DFT results

formula, space group, system, functional, nearest-neighbor Cd-As distance (charge state 0) [angstrom], magnitude of the Cd displacement from its lattice site for defect charge 0 [angstrom], nearest-neighbor Cd-As distance (charge state -1) [angstrom], magnitude of the Cd displacement from its lattice site for defect charge -1 [angstrom]
Al3InAs4, P-43m, "Cd incorporated on the In sublattice, ordered alloy", HSE06, 2.58, 0.05, 2.60, 0.01